First-principles data

Crystal, System, Functional, Remark, Instantaneous penetration depth of the projectile at 0.4 fs [Å], Instantaneous penetration depth of the projectile at 2.2 fs [Å], Instantaneous penetration depth of the projectile at 4.1 fs [Å], Instantaneous penetration depth of the projectile at 6.1 fs [Å], Instantaneous penetration depth of the projectile at 8.1 fs [Å], Instantaneous penetration depth of the projectile at 10.2 fs [Å]
m-HfO₂(-111) fluorinated to 18.3 F atoms/nm², "one impact of a neutral 25 eV He atom, normally incident, aimed 1.14 Å from F at height 1.0 Å and 1.30 Å from Hf at depth 0.5 Å, substrate temperature 0 K, depths relative to the highest substrate atom, negative above it", r²SCAN molecular dynamics, "the slab is thin for this impact; one trajectory, not a mean", -3.50, -2.85, -2.20, -1.56, -0.92, -0.32